{"formula": "Rh9Zr2Sc", "sg": "P4/mmm, #123", "xc": "DFT-r2SCAN", "volume-normalized absorption cross section of a small nanosphere in water (400–700 nm) [μm²/μm³]": 13, "volume-normalized absorption cross section of a small nanosphere in water (700–1350 nm) [μm²/μm³]": 2.8}
{"formula": "Ga8CuPd2", "sg": "C2/m, #12", "xc": "DFT-r2SCAN", "volume-normalized absorption cross section of a small nanosphere in water (400–700 nm) [μm²/μm³]": 10, "volume-normalized absorption cross section of a small nanosphere in water (700–1350 nm) [μm²/μm³]": 3.1}
{"formula": "Fe8As", "sg": "I4/mmm, #139", "xc": "DFT-r2SCAN", "volume-normalized absorption cross section of a small nanosphere in water (400–700 nm) [μm²/μm³]": 15, "volume-normalized absorption cross section of a small nanosphere in water (700–1350 nm) [μm²/μm³]": 4.7}
{"formula": "Sr3Pd3Sb", "sg": "Cmcm", "xc": "DFT-r2SCAN", "volume-normalized absorption cross section of a small nanosphere in water (400–700 nm) [μm²/μm³]": 25, "volume-normalized absorption cross section of a small nanosphere in water (700–1350 nm) [μm²/μm³]": 8.4}
{"formula": "HfScLa2As4", "sg": "P2/m, #10", "xc": "DFT-r2SCAN", "volume-normalized absorption cross section of a small nanosphere in water (400–700 nm) [μm²/μm³]": 11, "volume-normalized absorption cross section of a small nanosphere in water (700–1350 nm) [μm²/μm³]": 4.8}
{"formula": "RuNiCrMo", "sg": "Pmmm, #47", "xc": "DFT-r2SCAN", "volume-normalized absorption cross section of a small nanosphere in water (400–700 nm) [μm²/μm³]": 7.5, "volume-normalized absorption cross section of a small nanosphere in water (700–1350 nm) [μm²/μm³]": 2.5}
{"formula": "Ir4VMg3", "sg": "P4/mmm, #123", "xc": "DFT-r2SCAN", "volume-normalized absorption cross section of a small nanosphere in water (400–700 nm) [μm²/μm³]": 9.7, "volume-normalized absorption cross section of a small nanosphere in water (700–1350 nm) [μm²/μm³]": 4.2}
{"formula": "ScYCTe", "sg": "P63mc, #186", "xc": "DFT-r2SCAN", "volume-normalized absorption cross section of a small nanosphere in water (400–700 nm) [μm²/μm³]": 13, "volume-normalized absorption cross section of a small nanosphere in water (700–1350 nm) [μm²/μm³]": 3.8}
{"formula": "Rh2CoScC", "sg": "P4/mmm, #123", "xc": "DFT-r2SCAN", "volume-normalized absorption cross section of a small nanosphere in water (400–700 nm) [μm²/μm³]": 11, "volume-normalized absorption cross section of a small nanosphere in water (700–1350 nm) [μm²/μm³]": 4.0}
{"formula": "Y5NbN6", "sg": "C2/m", "xc": "DFT-r2SCAN", "volume-normalized absorption cross section of a small nanosphere in water (400–700 nm) [μm²/μm³]": 12, "volume-normalized absorption cross section of a small nanosphere in water (700–1350 nm) [μm²/μm³]": 25}
{"formula": "BiIn2Hg", "sg": "Fm-3m, #225", "xc": "r2SCAN+rVV10", "volume-normalized absorption cross section of a small nanosphere in water (400–700 nm) [μm²/μm³]": 6.2, "volume-normalized absorption cross section of a small nanosphere in water (700–1350 nm) [μm²/μm³]": 5.1}
{"formula": "Zn3Nb3N", "sg": "Fd-3m, #227", "xc": "DFT-r2SCAN", "volume-normalized absorption cross section of a small nanosphere in water (400–700 nm) [μm²/μm³]": 13, "volume-normalized absorption cross section of a small nanosphere in water (700–1350 nm) [μm²/μm³]": 4.9}